Computed values

| Compound | Symmetry | Method | Remark | Enthalpy of formation [eV per atom] |
|---|---|---|---|---|
| In₃Ga₃P₄Sb₂ | P3m1, no. 156 | LDA | doubtful: it includes the strain energy of another functional's geometry | -0.2 |
| TaNb3VN5 | P3m1 | PET-OMat-S (machine-learned potential) | - | -1.1 |